DFT results

formula  space group  case  theory  remark  result
Ni2B  I4/mcm  B-site S, 12.5% S  GGA-PBEsol  -  mean density of states in a window of roughly ±0.4 eV centred on EF 0.546 states/eV per atom
CdSnSb2  R3m  (11-20) slab, 7.1 Å film  GGA-PBE  -  mean density of states in a window of roughly ±0.2 eV centred on EF 0.546 states/eV per atom
HfZrTiSnS8  -  freestanding sheet  HSEsol  -  theoretical E_gap 1.4 eV
In3Al3P3Sb2As  Pmm2  -  r²SCAN  -  K0 64 GPa
AlCl3  -  Al-site Si in a sheet, 1 in 8  LDA  doubtful: it includes the strain energy of another functional's geometry  substitution energy E_sub 3.5 eV
Sb2SeTe2  Pm  freestanding sheet, 2 layers  HSE06@PBE  doubtful  E_vac − E_VBM 5.0 eV
HfVO4  Cmmm  (010) surface, 13.2 Å film  PET-OMat-S (machine-learned potential)  -  specific surface energy 0.8 J/m^2
TaNb2Ge6  C222  -  GGA-PBEsol  -  mean density of states in a window of roughly ±0.4 eV centred on EF 0.347 states/eV per atom; TaGe2–NbGe2 mixing energy (P3212 endmembers as reference) -1.203 meV/atom